{"formula": "Cu2ZnSiSSe3", "sg": "Cm", "xc": "r2SCAN+rVV10", "orientationally averaged effective hole mass (harmonic average) [m_0]": 0.388}
{"formula": "PdSe4Sn", "case": "neutral point defect V(Se) (next to 2 Pd and 1 Sn) in a sheet, 36-atom host supercell, chemical potentials taken from the elemental phases", "xc": "PET-OMat-S+D3(BJ) (machine-learned potential)", "E_form [eV]": 1.31}
{"formula": "BrKO3(11-20) surface", "sg": "R3m, No. 160", "case": "11.9 Å thick film", "xc": "DFT (r2SCAN)", "electron affinity χ [eV]": 2.37}
{"formula": "AlRu4Ta2Ti(11-20) surface", "sg": "R-3m, No. 166", "case": "8.7 Å thick film", "xc": "DFT-PBEsol", "surface energy per unit area [J m⁻²]": 2.70}
{"formula": "Pd3Pt4", "sg": "Immm, No. 71", "xc": "hybrid DFT (HSE06)", "near-Fermi-level density of states (DOS, window half-width ≈ 0.4 eV) [states/eV per atom]": 1.232}
{"formula": "fergusonite lanthanum niobate", "sg": "C2/c, No. 15", "case": "point defect Hf(Nb), 1 of 4 replaced", "xc": "SevenNet-l3i5 (machine-learned potential)", "remark": "doubtful", "substitutional energy [eV]": -0.29}
{"formula": "ordered In0.2Al0.8Sb", "sg": "Imm2, No. 44", "xc": "hybrid DFT (HSE06)", "orientationally averaged effective hole mass (harmonic average) [m_0]": 0.209, "median of the optical transition energies [eV]": 4.134}
{"formula": "AgCu2", "case": "(11-20) film, about 8 Å thick ({211} on the underlying cubic axes), with Rh for the outermost Ag", "xc": "hybrid DFT (HSE06)", "calculated electronic band gap [eV]": 0.00}